DFT results

Within r2SCAN meta-GGA, Co1 Fe14 Mn1 (#160) (elements: metals) is found to have a minimum swap energy ΔE_swap over pairs of unlike atoms of -0.25 eV.

Within r2SCAN meta-GGA, In1 N1 Y3(100) (#221) (remark: on the Y2N side of (100), next to Y) is found to have a kinetic barrier to dissociation of surface-bound H2 with the r2SCAN meta-GGA of 0.23 eV, a DFT-r2SCAN energy of side-by-side H2 dissociation products of -2.11 eV and a r²SCAN transition state energy for dissociative chemisorption of H2 of -0.06 eV.